Computed values

According to r2SCAN on HSE06 geometries, an yttrium-on-zirconium substitution complexed with an aluminum-on-zirconium substitution (Y$_\text{Zr}$–Al$_\text{Zr}$) in baddeleyite (zirconia) (charge -1, spin 1/2, about C1 symmetry, nucleus: Zr with 7 O at 2.05 to 2.28 Å, 6.76 Å from the atom with the most spin) (remark: this charge is never the stable one; the isotropic part lacks core polarization; in a test radical the isotropic part was over 25% off the all-electron value) has an axial ⁹¹Zr hyperfine coupling b (A∥ = a + 2b) of -0.31 MHz.